DFT results

HfNbCSn (space group P-3m1, trigonal), (11-20) surface, 8.2 Å thin film by r2SCAN+SOC (remark: doubtful: it includes the strain energy of another functional's geometry) → surface energy 2.1 J m-2